Calculated properties

| compound | system | method | remark | result |
|---|---|---|---|---|
| cobalt substituting for tungsten next to one hydrogen adatom in free-standing monolayer 2H-WSe2 | - | HSE06 | such sites, shapes and spins missed their lab check | net magnetic moment from spin at q = +1 1 μB; distance from Co to the nearest Se atom, charge state q = +1 2.32 Å; net Bader charge of Co in the +1 charge state 0.51 e; distance from H to the nearest Se atom, charge state q = +1 1.48 Å; height of the H atom above the outermost atomic plane (q = +1) 1.20 Å; net Bader charge of H in the +1 charge state -0.08 e |
| Ga2O3 in the amorphous state | O atom (bonded to 3 Ga; 3.80 Å from the defect) at an O vacancy holding one H (charge -1; as H on metal; the missing O was bonded to 3 Ga; nearest metals Ga at 1.5 Å, Ga at 1.7 Å, Ga at 2.0 Å, Ga at 3.1 Å and Ga at 3.3 Å) | r²SCAN | not checked against measurements; a learned potential made the glass; metals trap two of the electrons; without the cell's charged background, about 0.2 eV higher per unit of positive charge; with the core hole its sign may differ | initial-state O 1s core-level binding energy shift relative to the O average in the defect-free film -0.43 eV; defect-induced initial-state shift in the O 1s binding energy of the same atom -0.08 eV |